- InGaZnO4 (R3m), Mg substituting for Ga, 1 in 4: DFT-r2SCAN total magnetic moment per cell 1 Bohr magnetons, largest single-site spin moment (m_max) 0.173 Bohr magnetons
- hexagonal InCuGa2O4 (No. 187): SevenNet-0 (machine-learned potential) wavenumber of the lowest-lying optical phonon at the Brillouin zone centre (negative if imaginary) 27.15 cm-1
- monoclinic HfNb2Te6 (No. 12), 2D form, 1 monolayer: r²SCAN+D3(BJ) formation enthalpy -0.53 eV/atom
- TaIr5 (Cmmm), neutral Ir vacancy (site 2 of 3), 36-atom cell, Ta-rich: DFT (LDA) (remark: doubtful: it includes the strain energy of another functional's geometry) E_form 2.59 eV
- Ta3In, (110) slab, approx. thickness 7 Å, Pb instead of the outermost In: DFT (LDA) calculated bandgap energy 0.00 eV
- rhombohedral Mo2CrMn3 (No. 166), neutral molybdenum antisite on the chromium site, 24-atom host supercell, chemical potentials taken from the elemental phases: DFT-PBEsol E_form 0.73 eV
- orthorhombic Ba3Os2RuRh3P6 (No. 22): DFT-HSE06 density of electronic states g(E) within roughly 0.4 eV on either side of the Fermi level 0.288 states/eV per atom, formation energy referenced to the I-4m2 phases of BaRuRhP2 and BaOsRhP2 -2.039 meV/atom
- Fe7Pt3Ni2 (P2/m): DFT-PBEsol cell length a 5.151 Å, b 3.673 Å, c-axis lattice parameter 8.174 Å
- Pt2CuAl (Pmmm), neutral Al vacancy, 32-atom cell: DFT-r2SCAN average outward relaxation of the first-neighbor shell around the defect -0.028 Å, maximum host-atom displacement 0.136 Å
- hexagonal Ti4InSbN2 (No. 187), neutral indium antisite on the antimony site, 32-atom supercell: DFT (LDA) density of electronic states g(E) within roughly 0.4 eV on either side of the Fermi level 0.614 states/eV per atom
- monoclinic ordered Sb2S1.5Te1.5 (No. 10), 2D form, 1 monolayer: HSE06+D3(BJ) calculated direct gap E_g,dir 0.542 eV
- tetragonal Hf3Sc3Ru4Ga2 (No. 139): TM density of electronic states g(E) within roughly 0.4 eV on either side of the Fermi level 0.306 states/eV per atom